First-principles data

Q: What does r2SCAN with spin–orbit coupling give for C19H18OS (P-1)?
A: The valence-band spin splitting Δv is 0.00 meV, the linear spin-splitting coefficient for holes is 0.00 eV Å, the SOC-induced conduction-band spin splitting is 0.00 meV and the linear spin-splitting coefficient of the conduction band is 0.00 eV Å.

Task: estimate the r2SCAN with spin–orbit coupling result for SnCdCl4 (P2/m).
Answer: valence-band spin splitting Δv 0.00 meV, linear spin-splitting coefficient for holes 0.00 eV Å, SOC-induced conduction-band spin splitting 0.00 meV and linear spin-splitting coefficient of the conduction band 0.00 eV Å

Task: estimate the r2SCAN with spin–orbit coupling result for Ba8CaB6N12 (Pm-3m).
Answer: valence-band spin splitting Δv 0.00 meV, linear spin-splitting coefficient for holes 0.00 eV Å, SOC-induced conduction-band spin splitting 0.00 meV and linear spin-splitting coefficient of the conduction band 0.00 eV Å

Q: What does r2SCAN with spin–orbit coupling give for CsBe4B3O9 (Pnma)?
A: The valence-band spin splitting Δv is 0.00 meV, the linear spin-splitting coefficient for holes is 0.00 eV Å, the SOC-induced conduction-band spin splitting is 0.00 meV and the linear spin-splitting coefficient of the conduction band is 0.00 eV Å.